DFT results

formula	symmetry	system	functional	remark	result
Y4SiSe3	I4/mmm	-	PET-OMat-S (machine-learned potential)	-	polycrystalline shear modulus in the Voigt-Reuss-Hill approximation 42.13 GPa; modulus of elasticity (Hill average) 105.8 GPa; elastic constant C11 184.8 GPa; elastic constant C12 19.37 GPa; elastic constant C13 19.65 GPa; elastic constant C33 165.4 GPa
Cs3ReO4	I-42m, No. 121	-	r²SCAN0	-	calculated minimum direct band gap 4.266 eV
tetragonal SrCuO2	-	-	PBEsol	-	compression modulus 123 GPa
Pb3Hg3SeTe5	Cm, No. 8	-	PBEsol	-	cell volume per atom 34.5 Å³ per atom
Y3SiN	Cmcm, No. 63	-	WC	doubtful: it includes the strain energy of another functional's geometry	enthalpy of formation -1.19 eV atom⁻¹
Sn3Hg3Se2Te4	C2/m, No. 12	C2/m atomic arrangement with 50% mixed pairs	r2SCAN	-	cell volume per atom 29.1 Å³ per atom
NbPt2	Fd-3m, No. 227	-	HSE06	-	calculated E_gap 0.00 eV
Pb3Hg4STe6	R3m, No. 160	-	HSE06	-	calculated minimum direct band gap 0.703 eV
In5N2As2Sb	R3m, No. 160	-	r2SCAN	-	cell volume per atom 24.1 Å³ per atom
C4H8CuN2O4	P21/c, No. 14	-	MN15	-	largest local spin magnetic moment μ_spin 0.680 Bohr magnetons
FeCo2Sn	P4/mmm	+0.8% biaxial strain in the (001) plane	PBEsol	-	cell volume per atom 12.9 Å³ per atom
HfPtGe	P-62m	-	SCAN	-	calculated E_gap 0.00 eV